First-principles data

1. c-boron monoarsenide, H interstitial, neutral, 1 unpaired electron: DFT-PBEsol (remark: from a small supercell, whose images affect the defect strongly; rough, as an atom is too loosely held to be harmonic) radial force constant of the shortest H–B pair 13.2 eV/Å², radial force constant of the shortest H–As pair 3.2 eV/Å², H–As stretching force constant for the 2nd to 4th nearest As atoms 1.2 eV/Å²